Simulation summary

Y3Se2S2 [#12]; r2SCAN+rVV10; real part of the dielectric constant at a wavelength of 633 nm: 3.0; imaginary permittivity ε″ at 633 nm: 0.80